Computed values

formula  space group  system  theory  result
BaAu<sub>2</sub>Sn  R-3m, no. 166  -  DFT-r2SCAN  electric field gradient (EFG) V<sub>zz</sub> at gold nuclei 21.8 ×10²¹ V/m²; (V<sub>xx</sub> − V<sub>yy</sub>)/V<sub>zz</sub> at the Au site 0.00
BiMn<sub>2</sub>Se<sub>4</sub>  Cmcm, no. 63  -  r2SCAN+SOC  magnetocrystalline anisotropy energy per unit volume 3.08 MJ/m³; MCA energy 1.5 meV per magnetic atom; magnetic anisotropy field H<sub>K</sub> 12 T; κ (magnetic hardness) 2.97; upper limit of the energy product 87 kJ/m³
RbPaIrO6  Imma  -  DFT-r2SCAN  electric field gradient (EFG) V<sub>zz</sub> at iridium nuclei 11.4 ×10²¹ V/m²; (V<sub>xx</sub> − V<sub>yy</sub>)/V<sub>zz</sub> at the Ir site 0.20
cubic indium oxide  -  As<sub>i</sub>, under the most favorable growth conditions for the defect  r2SCAN with HSE06 band edges  E<sub>form</sub> at the VBM (q = +2) -0.80 eV; E<sub>form</sub> at the VBM (q = +1) 1.69 eV